Computed values

With rev-vdW-DF2, we obtain for H2 on F-precovered Ru(0001) (11.8 F/nm²) (A = 1.02 nm²) (remark: this method missed its lab check on clean surfaces; it may split as it lands; it binds differently on the clean surface) a ΔE_ads relative to the clean surface (positive = weaker adsorption) of 0.47 eV.
Calculations on SiH2I adsorbed on Ni/Si-terminated NiSi(111) precovered with 1.9 Me-amd per nm² (1.54 nm² cell, Me-amd: N,N'-dimethylacetamidinate) with optB88-vdW//rev-vdW-DF2 (remark: the same calculation in rev-vdW-DF2 missed its lab check on clean surfaces; the layer rearranges into a higher form than its reference, and a lower one may exist; the search may have missed a lower arrangement of the layer; the clean surface's cell may differ in width) yield a ΔE_ads relative to the clean surface (positive = weaker adsorption) of -0.07 eV.